Computed values

formula, space group, case, method, vacuum work function [eV]
Ge1 Mo3 Si5(010) surface, Imm2, 4.8 Å slab, PBEsol, 4.86
Ir2 Pt1(0001) surface, P3̄m1, 6.7 Å slab, PBEsol, 5.59
LaRhPdSbAs, P4/nmm, "(100) surface, 17.9 Å film", r2SCAN+SOC, 4.14
Pt1 Ru1 Sc1 Sn1(100) surface, I4̄m2, 6.4 Å slab, r2SCAN+SOC, 4.06